{"formula": "Hg3In2GaTe3I3", "sg": "P31m", "xc": "r2SCAN+D3(BJ)", "formation energy per atom [eV per atom]": -0.47}
{"formula": "NbWSnS6", "sg": "Cm", "xc": "optB86b-vdW", "remark": "doubtful: it includes the strain energy of another functional's geometry", "formation energy per atom [eV per atom]": -0.73}
{"formula": "Mg4ZnSTe4", "sg": "P1", "xc": "r2SCAN+rVV10", "formation energy per atom [eV per atom]": -1.02}
{"formula": "Au3Ag7", "sg": "C2/m", "xc": "PET-OMAD-S (machine-learned potential)", "formation energy per atom [eV per atom]": -0.04}
{"formula": "CsRbInBiI6", "sg": "R3", "xc": "MACE-MPA-0 (machine-learned potential)", "formation energy per atom [eV per atom]": -1.07}
{"formula": "FeCuSb2Te2", "sg": "Pmc21", "xc": "DFT-r2SCAN", "remark": "not the ground state", "formation energy per atom [eV per atom]": 0.05}
{"formula": "Ti3Si2Ge4", "sg": "C2", "xc": "DFT-HSE06", "formation energy per atom [eV per atom]": -0.45}
{"formula": "Bi2Sb2S3Te3", "sg": "Pm", "xc": "PET-OMat-S+D3(BJ) (machine-learned potential)", "formation energy per atom [eV per atom]": -0.27}